First-principles data

MnTlSbI6 in P312, trigonal / r2SCAN+U+rVV10 shifted to the HSE06 gap / calculated absorption edge offset above E_g: 0.15 eV / direct optical absorption onset E_onset at 10 μm⁻¹: 2.94 eV / direct contribution to the absorption coefficient at 589 nm: 0.00 per μm / ideal solar conversion efficiency of a 0.5 micron thick PV cell without phonon-assisted absorption: 7.6 %
HfCa7N6 in Ibam, orthorhombic / hybrid DFT (HSE06) / calculated minimum direct energy gap: 2.26 eV / calculated fundamental gap including spin–orbit effects: 2.07 eV / calculated direct gap E_g,dir with spin-orbit coupling included: 2.26 eV